First-principles data

PdCoIr2Si2 (P3m1) ((0001) in-plane biaxial strain of -1%) was studied in r²SCAN, where its perpendicular strain ε⊥ along the (0001) normal equals 1.382 %. Hg3MgSe3Te (Pmm2) was studied in PBEsol, where its theoretical band gap equals 0.00 eV. Mg4Se2STe (I-42m) was studied in PET-OMat-S (machine-learned potential), where its K0 equals 46 GPa. Ge2TiTe4 (C2/m) was studied in r²SCAN, where its cell volume per atom equals 28.7 Å³ per atom. Within r²SCAN-L, Ag3InSe2 (R32) (on the lattice of Ag3AuSe2) is found to have a density of states within about 0.2 eV of the Fermi energy of 0.602 states/eV per atom. Within HSE06, Ga3Cd (Cmmm) (remark: doubtful) is found to have a mean magnitude of the group velocity on the Fermi surface of 13.93 10⁵ m/s. HgCd2MgTe4 (P3m1) (P3m1 site ordering, fraction of unlike pairs = 20%) was studied in LDA, where its cell volume per atom equals 33.3 Å³ per atom. Within PET-OMat-S (machine-learned potential), TaHfGe (I4/mmm) is found to have an elastic stiffness coefficient c44 of 68.92 GPa and a VRH Poisson's ratio of 0.300. Within HSE06+D3, C7H6Cl4N2O2 (Cc) is found to have a d_min(C–first shell) of 1.080 Å and a maximum first-shell bond length around carbon of 1.576 Å. SnCa2Se4 (Cmmm) was studied in PBEsol, where its K0 equals 37 GPa. Ba2TiSnS6 (P4mm) (-1.6% biaxial strain in the (001) plane) was studied in SevenNet-0 (machine-learned potential), where its cell volume per atom equals 26.6 Å³ per atom. Within evGW0@r²SCAN, In4Ge4Te3S (Pm) is found to have a theoretical lowest direct bandgap of 0.636 eV. Within HSE06+BSE, Tl2BaSe2O8 (R-3m) is found to have a lowest direct exciton binding energy of 1.350 eV and a n(589 nm) with excitonic effects of 2.006. Ca2Ni2Cu (Immm) was studied in HSE06, where its cell volume per atom equals 18.7 Å³ per atom. Within SevenNet-l3i5 (machine-learned potential), SnGe4Se5 (C2/m) is found to have a cell volume per atom of 23.9 Å³ per atom. Within PBEsol, Mn2B2Sn (Cmmm) is found to have a cell volume per atom of 10.3 Å³ per atom. Ni5U (F-43m) was studied in PBEsol, where its cell volume per atom equals 12.4 Å³ per atom. Within N12, MgNbRuAl (F-43m) is found to have a Voigt–Reuss–Hill shear modulus of 64.50 GPa, a Hill Young's modulus EH of 170.1 GPa, an elastic stiffness coefficient c11 of 204.6 GPa, an elastic stiffness coefficient c12 of 131.6 GPa and an elastic stiffness coefficient c44 of 94.47 GPa. Within rev-vdW-DF2, ZrSn2S4Te2 (P-3m1) is found to have a theoretical band gap of 0.00 eV. Within PBE+U, Re4EuGe2 (Pnnm) is found to have an a-axis lattice constant of 7.561 Å, a unit-cell parameter b of 15.65 Å and a unit-cell parameter c of 4.233 Å. Within WC, Ga2Sc3N5 (I4/mmm) is found to have a theoretical lowest direct bandgap of 0.364 eV. Mo13Ti2Ta (P4/mmm) was studied in PET-MAD-S 1.6 (machine-learned potential), where its K0 equals 175 GPa. SnCd4Ca5 (P4/mmm) was studied in MACE-MPA-0 (machine-learned potential), where its Voigt–Reuss–Hill shear modulus equals 18.06 GPa, its Hill Young's modulus EH equals 44.95 GPa, its elastic stiffness coefficient c11 equals 43.16 GPa, its elastic stiffness coefficient c12 equals 21.43 GPa, its elastic stiffness coefficient c13 equals 22.45 GPa and its elastic stiffness coefficient c33 equals 44.83 GPa. CoRu5Ta2 (P4/mmm) was studied in PET-OMat-S (machine-learned potential), where its elastic stiffness coefficient c44 equals 153.0 GPa, its VRH Poisson's ratio equals 0.325, its polycrystalline longitudinal elastic wave velocity vl equals 5.473 km s⁻¹, its shear sound speed (polycrystalline) equals 2.789 km s⁻¹ and its θD^el equals 382.6 K. Within MACE-MPA-0 (machine-learned potential), Zn2Cd3Se3Te2 (R3m) (at 1 GPa) is found to have a cell volume per atom of 23.5 Å³ per atom. Within BEEF-vdW, Ru4PtPd4Co4 (I4/m) (in the Co4Pd4PtNi4 lattice) is found to have a magnetic moment of 0.48 μB per atom. Within r²SCAN, Nb2LiNaSe4 (P-3m1) is found to have an orientationally averaged effective hole mass (harmonic average) of 0.676 m0, a Voigt–Reuss–Hill shear modulus of 47.66 GPa, a Hill Young's modulus EH of 116.8 GPa, an elastic stiffness coefficient c11 of 150.9 GPa and an elastic stiffness coefficient c12 of 43.16 GPa. GaB4As3PSb (P1) (at 6 GPa) was studied in mTASK (remark: doubtful), where its CBM effective mass equals 0.28 m0. InRbI4O12 (C2) was studied in HSE06, where its theoretical band gap equals 4.65 eV. Ti2YN3 (I4/mmm) ((001) in-plane biaxial strain of +1%) was studied in PBEsol, where its energy relative to the unstrained structure equals 3.321 meV atom⁻¹ and its average in-plane stress (tensile positive) equals 4.929 GPa. Within TM, NbZrCN (Pmma) ((001) in-plane biaxial strain of +0.5%) is found to have a reflectance R at λ = 589 nm of 36.95 %, a refractive index at 589 nm of 2.449, an Im(ñ) at 589 nm of 1.908, a refractive index at 193 nm of 2.118 and an Im(ñ) at 193 nm of 2.284. ZnCdSe2 (Pmc2_1) was studied in PBEsol, where its formation energy from the elements equals -0.61 eV per atom.